Computed values

1T-TiTe2 (space group P-3m1), Zr substituting for Ti, 1 in 9 | v2-sregTM | D(E) averaged from about 0.4 eV below to about 0.4 eV above E_F 0.487 states/eV per atom
tetragonal Ta3W4Cr (space group P4/mmm) | PBEsol | D(E) averaged from about 0.2 eV below to about 0.2 eV above E_F 0.478 states/eV per atom | Hill-averaged shear modulus G_H 105.1 GPa | E_VRH 279.3 GPa | C11 436.4 GPa | C12 194.2 GPa | C13 183.2 GPa
monoclinic In2Al3P2As3 (space group C2), (100)-oriented surface, 18.2 Å thin film | HSE06 | surface energy σ 1.1 J/m2
tetragonal InSn2 (space group I4/mmm) | HSE06 (remark: doubtful) | mean magnitude of the group velocity on the Fermi surface 11.87 10⁵ m/s